Simulation summary

Within r²SCAN+rVV10, hexamethyldisilazane adsorbed on clean (110) facet of W (1.13 nm² cell) is found to have a minimum N(molecule)–W(surface) distance of 2.59 Å, a minimum C(molecule)–W(surface) distance of 2.65 Å, a percentage elongation of the most stretched Si-N bond of the adsorbate of 4 % and a net Bader charge on the adsorbed molecule of -0.12 e.